Simulation summary

Q: What does r²SCAN molecular dynamics give for a struck W lattice atom in WSe₂ (2H polytype, 6-fold Se-coordinated, 150-atom supercell at 0 K, r2SCAN+rVV10 lattice constants, recoil along [0.69 0.31 -1 -0.51], 31° from the nearest bond direction, impact parameter 1.3 Å to the Se atom 2.2 Å ahead, single trajectory at a 27.1 eV recoil)?
A: The number of surviving Se vacancies is 0.00, the number of surviving W vacancies is 1, the final count of defect atoms (interstitials + shifted atoms + antisites) is 1, the N_repl (same-species replacements) is 0.00 and the final PKA displacement is 2.7 angstrom.